Task: estimate the transition-state theory on optB88-vdW//r2SCAN+rVV10 result for H2 adsorbed on methylated amorphous SiO2 (a model of SiOCH), with 2.8 Si-CH3 and 1.4 OH per nm², carrying the product of O-H* + Ru(dmbd)(CO)3 → O-Ru(CO)3(dmbd·H)* (in-plane cell area 1.45 nm²) (remark: not checked against measurements; one patch of a glass that a learned potential made; the slab may have a lower form).
Answer: Arrhenius activation energy of molecular desorption (250 °C) 0.01 eV, log10 of the rate constant of molecular desorption in s⁻¹ (150 °C) 12.4, log10 of the rate constant of molecular desorption in s⁻¹ (250 °C) 12.5, log10 of the rate constant of molecular desorption in s⁻¹ (350 °C) 12.5 and log10 of the rate constant of molecular desorption in s⁻¹ (450 °C) 12.4